Calculations on Sc₆FeGa₂ (space group P-62m) with r2SCAN yield a mean spins by Hirshfeld partitioning (Fe) of 2.04 μB.